With HSE06 hybrid DFT, we obtain for Hf on Zr's site next to Ti on Zr's site in monoclinic ZrO2 (P21/c) (charge -2, spin 1, about C1 symmetry, nucleus: O with 2 Zr at 2.11 to 2.20 Å, 1 Hf at 2.12 Å and 1 Ti at 2.31 Å, 2.31 Å from the atom with the most spin) a smallest-magnitude principal value of the ¹⁷O hyperfine tensor of 0.89 MHz, an intermediate-magnitude principal value of the ¹⁷O hyperfine tensor of 1.55 MHz, a ¹⁷O principal hyperfine coupling constant (largest in magnitude) of 2.45 MHz and an A_iso^core(¹⁷O) of 0.06 MHz. With HSE06 hybrid DFT, we obtain for Ag on Al's site in α-Al2O3 (R-3c) (charge +1, spin 1/2, about C1 symmetry, nucleus: O with 4 Al at 1.84 to 2.01 Å, 4.22 Å from the atom with the most spin) a smallest-magnitude principal value of the ¹⁷O hyperfine tensor of -2.59 MHz, an intermediate-magnitude principal value of the ¹⁷O hyperfine tensor of -2.68 MHz, a ¹⁷O principal hyperfine coupling constant (largest in magnitude) of -12.2 MHz and an A_iso^core(¹⁷O) of 2.47 MHz. With HSE06 hybrid DFT, we obtain for the (N_{O}–V_{Y}) defect complex in cubic Y2O3 (Ia-3) (charge +1, spin 1/2, on the Y site with 6 O at a mean 2.28 Å, about C1 symmetry, nucleus: O with 1 N at 1.36 Å and 3 Y at 2.43 to 2.74 Å, 1.36 Å from the atom with the most spin, mean of 2 alike) a smallest-magnitude principal value of the ¹⁷O hyperfine tensor of 8.75 MHz, an intermediate-magnitude principal value of the ¹⁷O hyperfine tensor of 11.1 MHz, a ¹⁷O principal hyperfine coupling constant (largest in magnitude) of -69.7 MHz and an A_iso^core(¹⁷O) of 20.1 MHz. Calculations on the (Si_{Hf}–Ti_{Hf}) defect complex in monoclinic HfO2 (P21/c) (charge +1, spin 1/2, about C1 symmetry, nucleus: O with 3 Hf at 2.06 to 2.16 Å, 2.57 Å from the atom with the most spin) with HSE06 hybrid DFT (remark: a lower, rearranged state exists) yield a smallest-magnitude principal value of the ¹⁷O hyperfine tensor of -2.26 MHz, an intermediate-magnitude principal value of the ¹⁷O hyperfine tensor of -2.36 MHz, a ¹⁷O principal hyperfine coupling constant (largest in magnitude) of -8.85 MHz and an A_iso^core(¹⁷O) of 1.57 MHz. With HSE06 hybrid DFT, we obtain for B on Si's site next to Si on Hf's site in HfSiO4 (I41/amd) (charge -2, spin 1/2, about Cs symmetry, nucleus: O with 2 Si at 1.63 to 1.80 Å and 1 Hf at 2.38 Å, 1.8 Å from the atom with the most spin) a smallest-magnitude principal value of the ¹⁷O hyperfine tensor of -102 MHz, an intermediate-magnitude principal value of the ¹⁷O hyperfine tensor of -103 MHz, a ¹⁷O principal hyperfine coupling constant (largest in magnitude) of -123 MHz and an A_iso^core(¹⁷O) of 3.57 MHz. With HSE06 hybrid DFT, we obtain for Ga on Hf's site next to W on Hf's site in HfZrO4 (Pc) (polar orthorhombic phase, Hf and Zr in alternate (001) planes, charge -1, spin 1, about C1 symmetry, nucleus: O with 1 W at 1.99 Å and 2 Zr at 2.03 to 2.14 Å, 1.99 Å from the atom with the most spin) a smallest-magnitude principal value of the ¹⁷O hyperfine tensor of 1.32 MHz, an intermediate-magnitude principal value of the ¹⁷O hyperfine tensor of -3.94 MHz, a ¹⁷O principal hyperfine coupling constant (largest in magnitude) of 6.93 MHz and an A_iso^core(¹⁷O) of 1.89 MHz. With HSE06 hybrid DFT, we obtain for the (Zr_{Si}–O_{i}) defect complex in alpha-quartz SiO2 (P3221) (charge -1, spin 1/2, about C1 symmetry, nucleus: O with 2 Si at 1.59 to 1.62 Å, 2.57 Å from the atom with the most spin) a smallest-magnitude principal value of the ¹⁷O hyperfine tensor of -11.2 MHz, an intermediate-magnitude principal value of the ¹⁷O hyperfine tensor of -11.3 MHz, a ¹⁷O principal hyperfine coupling constant (largest in magnitude) of -20.4 MHz and an A_iso^core(¹⁷O) of 2.02 MHz. With HSE06 hybrid DFT, we obtain for Pd on Zn's site in wurtzite ZnO (P63mc) (charge +1, spin 3/2, about C3v symmetry, nucleus: O with 3 Zn at 2.01 to 2.02 Å and 1 Pd at 2.03 Å, 2.03 Å from the atom with the most spin, mean of 3 alike) a smallest-magnitude principal value of the ¹⁷O hyperfine tensor of -9.84 MHz, an intermediate-magnitude principal value of the ¹⁷O hyperfine tensor of -12.2 MHz, a ¹⁷O principal hyperfine coupling constant (largest in magnitude) of -45.7 MHz and an A_iso^core(¹⁷O) of 14.3 MHz. Calculations on the point defect Tc_{Ge} in rutile GeO2 (charge 0, spin 3/2, about D2h symmetry, nucleus: O with 3 Ge at 1.87 to 1.92 Å, 3.46 Å from the atom with the most spin, mean of 4 alike) with HSE06 hybrid DFT yield a smallest-magnitude principal value of the ¹⁷O hyperfine tensor of -1.42 MHz, an intermediate-magnitude principal value of the ¹⁷O hyperfine tensor of -1.60 MHz, a ¹⁷O principal hyperfine coupling constant (largest in magnitude) of -2.40 MHz and an A_iso^core(¹⁷O) of 0.18 MHz. With HSE06 hybrid DFT, we obtain for In on Ga's site next to a vacancy of O in β-Ga2O3 (C2/m) (charge +1, spin 1/2, on the Ga site with 4 O at a mean 1.84 Å and the O site with 3 Ga at a mean 1.91 Å, about Cs symmetry, nucleus: O with 3 Ga at 1.85 to 1.90 Å, 3.37 Å from the atom with the most spin, mean of 2 alike) (remark: this charge is never the stable one) a smallest-magnitude principal value of the ¹⁷O hyperfine tensor of -14.2 MHz, an intermediate-magnitude principal value of the ¹⁷O hyperfine tensor of -14.3 MHz, a ¹⁷O principal hyperfine coupling constant (largest in magnitude) of -23.3 MHz and an A_iso^core(¹⁷O) of 2.02 MHz. With HSE06 hybrid DFT, we obtain for the (Li_{Mg}–Sc_{Mg}) defect complex in periclase (MgO) (charge +1, spin 1/2, about Cs symmetry, nucleus: O with 6 Mg at 2.08 to 2.14 Å, 2.93 Å from the atom with the most spin, mean of 2 alike) (remark: HSE06, which gave the structure, may spread the hole too far) a smallest-magnitude principal value of the ¹⁷O hyperfine tensor of 4.94 MHz, an intermediate-magnitude principal value of the ¹⁷O hyperfine tensor of 4.98 MHz, a ¹⁷O principal hyperfine coupling constant (largest in magnitude) of -17.3 MHz and an A_iso^core(¹⁷O) of 6.13 MHz.